DFT results

According to r2SCAN+D3(BJ)-ATM, a 2D form of Hf3PtS4Te4 (P2/m) (2L) has an electronic density of states near the Fermi level (within about 0.2 eV) of 0.276 states/eV per atom.

At the HISS level, a cadmium substitutional on gold (CdAu) in intermetallic Au2Cu (I4/mmm) (1 out of 18) (remark: doubtful: the cells may differ in a second way, such as a distortion that only some of them made, so their differences needn't come from the stated change) shows an electronic density of states near the Fermi level (within about 0.4 eV) of 0.221 states/eV per atom.

At the MS-B86bl level, the (11-20) surface of UHg2 (P6/mmm) (10.1 Å film) shows an electron work function of 3.9 eV.

At the rVV10 level, a 2D form of In6TeS2Se3 (Cm) (2L) shows a me* of 0.16 mₑ.

At the r2SCAN+rVV10 level, TaNb2Se6H3 (Cm) (remark: doubtful) shows a me* of 0.62 mₑ.

According to BEEF-vdW, iron indium carbide (Fe7InC2) (Fm-3m) has an electronic density of states near the Fermi level (within about 0.4 eV) of 1.125 states/eV per atom, a DOS spin polarization near EF of -46.68 %, a Γ-point frequency of the computational cell's topmost phonon branch of 628.5 cm⁻¹ and a max. atomic spin moment ms of 3.090 μB.

At the HSE06 level, the intermetallic Ta3W2Ru(101) surface (P4/mmm) (12.1 Å thin film) shows an electron work function of 3.8 eV.

At the r²SCAN level, a chromium substitutional on titanium (CrTi) (6-fold site) in η-Ti4Cu2O (1 out of 16) shows an a-axis length of 11.36 angstrom, an avg. dopant–NN distance (6 neighbors) of 2.445 angstrom and a ΔV_atom/V_atom of -0.678 %.

At the PBEsol level, CuI2Br (P21/m) shows a harmonic mean of the directional hole effective masses of 1.224 mₑ, a Voigt–Reuss–Hill shear modulus of 9.62 GPa, a Young's modulus E in the Hill approximation of 24.33 GPa, a Poisson's ratio (Voigt–Reuss–Hill average) of 0.264 and an isotropic aggregate VP of 2.374 km/s.

At the r²SCAN level, a (10-10)-oriented slab of Pt (roughly 10 Å in thickness, outermost Pt sites occupied by Rh) shows an electronic density of states near the Fermi level (within about 0.2 eV) of 1.706 states/eV per atom.

At the r²SCAN level, the Pb3SnSe3Te(110) surface (P4mm) (9.4 Å thin film) shows a surface formation energy of 0.3 J m⁻².

At the PBEsol level, the neutral chlorine vacancy (VCl) in rorisite (CaFCl) (biaxially strained by +1.2% in the (001) plane, cell of 24 atoms) shows a net spin magnetization integrated over the cell of 1 μB and a max. atomic spin moment ms of 0.024 μB.

At the MGGAC level, the (100) surface of Sn2SiGe3 (I-4m2) (8.4 Å film, hydrogen-capped) shows an ionisation energy of 4.9 eV.

According to PBEsol, a scandium substitutional on silver (ScAg) in chalcopyrite AgInTe2 (1 out of 8) has a substitution energy of -0.5 eV.

According to r²SCAN, the WSi3C4(010) surface (Cm) (6.2 Å thin film) has a surface formation energy of 2.1 J m⁻².

At the r2SCAN+D4 level, a 2D form of strontium iodide (SrI2) (R-3m) (1L) shows an ionisation energy of 7.2 eV.